* Cu$_{2}$ZrN$_{2}$ (P$\bar{3}$m1, No. 164): PET-OMAD-S (machine-learned potential) lowest optical phonon frequency at Γ (imaginary shown as negative) 107.4 cm-1
* ordered In$_{0.75}$Ga$_{0.25}$P (P$\bar{4}$3m, No. 215): PET-OMat-S (machine-learned potential) lowest optical phonon frequency at Γ (imaginary shown as negative) 63.56 cm-1
* MgCdPI (P3m1, No. 156), biaxially strained by -1% in the (0001) plane: PET-OMAD-S+D3(BJ) (machine-learned potential) lowest optical phonon frequency at Γ (imaginary shown as negative) 26.97 cm-1
* B1 calcium sulphide, uniaxially strained by +2% along [001]: DFT (PBE) lowest optical phonon frequency at Γ (imaginary shown as negative) 182.3 cm-1, average high-frequency dielectric constant 4.963, directionally averaged long-wavelength refractive index 2.228, extraordinary minus ordinary refractive index -0.011